Task: estimate the DFT (LDA) result for BaMg2AgIn (I4mm).
Answer: mean atomic volume 26.2 Å^3/atom

Task: estimate the GAM result for YPd4Ag (F-43m, no. 216).
Answer: mean atomic volume 18.8 Å^3/atom